r2SCAN gives triclinic Hf2Zr2SO5 (P1) a density of states within about 0.4 eV of the Fermi level of 0.372 states/eV per atom.
PBEsol gives substitutional Np on the U site in tetragonal K2UO4 (potassium uranate) (I4/mmm) (1 in 5) a lattice constant a of 4.312 Å, a lattice constant c of 13.16 Å, a mean distance from the doped site to its 6 nearest neighbours of 2.067 Å and a change in volume per atom of -0.392 %.
HSE06 gives substitutional Cl on the Se site (site 1 of 3) in triclinic Nb2W2S5Se3 (P1) (1 in 6) a density of states within about 0.4 eV of the Fermi level of 0.293 states/eV per atom.
r2SCAN gives orthorhombic lead chloride(001) (5.0 Å film) a surface energy of 0.27 J/m².
r2SCAN predicts that the (11-20) surface of Zr2InN (R-3m) (8.1 Å film) has a surface energy of 1.68 J/m².
r²SCAN50 gives CsRbAg2S6 (C2) (remark: doubtful: it includes the strain energy of another functional's geometry) an energy of mixing from CsAgS3 and RbAgS3 in the C2/c structure of 2.553 meV/atom.
HSE06 predicts that substitutional H on the O site (3-fold site) in sanmartinite (zinc tungstate) (1 in 16) has a lattice constant a of 4.695 Å, a lattice constant b of 5.764 Å, a lattice constant c of 4.932 Å, a mean distance from the doped site to its 3 nearest neighbours of 2.072 Å and a change in volume per atom of 0.604 %.
LDA predicts that cubic Mg6In2N(111) (Fm-3m) (15.3 Å film) has a work function of 4.16 eV.